tetragonal Pt2Si (No. 139), point defect Ir(Pt), 1 in 16 by DFT-PBEsol -> unit cell dimension a 4.013 Å, c-axis lattice parameter 5.660 Å, average of the 10 shortest interatomic distances from the doping site 2.676 Å, volume change per atom -0.679 %
trigonal Pb3Se2Te (No. 164), under -1.5% of biaxial strain in the (0001) plane ({111} on the underlying cubic axes) by DFT-PBEsol -> unit cell dimension a 4.324 Å, c-axis lattice parameter 10.96 Å
monoclinic ordered Ge0.75Si0.25 (No. 8), point defect Ga(Ge) (site 6 of 9), 11.1% Ga by DFT-PBE -> unit cell dimension a 13.32 Å, b-axis length 3.996 Å, c-axis lattice parameter 11.44 Å, average of the 4 shortest interatomic distances from the doping site 2.479 Å, volume change per atom 0.266 %
trigonal CaAgGaSb2 (No. 156), point defect In(Ca), 1 in 6 by DFT-PBEsol -> unit cell dimension a 4.499 Å, c-axis lattice parameter 7.412 Å, average of the 12 shortest interatomic distances from the doping site 3.477 Å, volume change per atom -0.464 %